HSE06-D3(BJ) on r²SCAN+rVV10 geometries run on antiparallel bilayer of GaSe-type AlSe on ZrS2 in AbC CbbC stacking, stacking order: bottom → top, anions: uppercase, in-plane lattices: strained to match (remark: not checked against measurements; sensitive to the layer spacing, which this method didn't relax) finished: energy relative to AbC AccA stacking = 100.92 meV per unit cell